With DD-RSH-CAM, we obtain for F_N in sinoite (Si2ON2) (remark: a charge may not be stable; the host's gap may be too wide) a transition level above valence band (0/-1) of 5.75 eV, a transition level below conduction band (0/-1) of 2.35 eV, a transition level above valence band (-1/-2) of 5.76 eV and a transition level below conduction band (-1/-2) of 2.35 eV.
With HSE06, we obtain for Sr_In in cubic InAs (F-43m, No. 216) (remark: spin-orbit coupling matters here, and is left out; this method missed its lab check) a transition level above valence band (0/-1) of 0.24 eV and a transition level below conduction band (0/-1) of 0.19 eV.
Calculations on Ru on Zn's site in zinc-blende ZnSe (F-43m) with G0W0@r²SCAN + r²SCAN relaxation energies (remark: less sure for a partly filled d or f shell; the host's gap may be too narrow; not converged with the cell's size; not checked against measurements) yield a transition level above valence band (+2/+1) of 0.70 eV.
With HSE06, we obtain for W_i in c-BAs (remark: a lower state may be missing; spin-orbit coupling matters here, and is left out; less sure for a partly filled d or f shell; this method missed its lab check) a transition level above valence band (+1/0) of 0.67 eV and a transition level below conduction band (+1/0) of 1.16 eV.
With r2SCAN, we obtain for Ge on Ga's site next to interstitial F in wurtzite GaN (P63mc) (in its lowest form at each charge) (remark: the pair may not be bound; one charge would lose its carrier to a band; not checked against measurements) a transition level above valence band (+2/0) of -0.40 eV, a pressure coefficient of the transition level's height above the valence band (+2/0) of -17 meV/GPa and a pressure coefficient of the transition level's depth below the conduction band (+2/0) of 53 meV/GPa.
Calculations on Al_C in cubic diamond (C) (spin state with total moment 1 μB for defect charge 0 and 0 μB for defect charge -1) with HSE06 yield a transition level above valence band (0/-1) of 0.90 eV and a transition level below conduction band (0/-1) of 4.40 eV.
Calculations on N on O's site in amorphous In2O3 (at an O site originally bonded to In at 2.09 Å, In at 2.14 Å, In at 2.17 Å) with HSE06 (remark: a learned potential made the glass; not checked against measurements, and a related check on crystals missed; one site in one model) yield a transition level above valence band (+1/-1) of 2.13 eV.
With HSE06, we obtain for substrate-free 1L black phosphorus (phosphorene) with one adsorbed N atom (remark: the same atoms are lower as another defect; such values missed their lab check) a transition level above valence band (+1/0) of 0.49 eV, a transition level below conduction band (+1/0) of 1.11 eV, a transition level relative to the vacuum level (+1/0) of -4.97 eV, a transition level above valence band (0/-1) of 0.92 eV, a transition level below conduction band (0/-1) of 0.68 eV and a transition level relative to the vacuum level (0/-1) of -4.54 eV.